compound & symmetry & case & functional & remark & result \\
\hline
ordered Ta$_{0.25}$Nb$_{0.75}$P & C2 & Pb$_{\mathrm{P}}$ (site 3 of 3), site fraction 1/16 & revPBE & doubtful: it includes the strain energy of another functional's geometry & substitution energy 4.65 eV \\
Si$_{8}$Ge$_{7}$S & Cm & near configuration & PBE & doubtful: it includes the strain energy of another functional's geometry & defect–defect interaction energy (negative if attractive) -0.848 eV \\
MoPt$_{2}$Si$_{3}$ & Pmc2$_{1}$ & Sb$_{\mathrm{Si}}$ (next to 1 Mo, 5 Pt and 2 Si), site fraction 1/12 & PBEsol & - & substitution energy 1.62 eV \\
HfSnGeSi$_{3}$N$_{8}$ & Pm & - & PET-OMAD-S (machine-learned potential) & - & G$_{Hill}$ 48.03 GPa; VRH Young's modulus 130.5 GPa; maximum zone-centre phonon frequency ω$_{max}$ of the modelled cell 1010 cm⁻¹; ν$_{H}$ 0.358; longitudinal sound velocity v$_{l}$ (polycrystalline) 6.398 km s⁻¹; isotropic aggregate V$_{S}$ 3.006 km s⁻¹ \\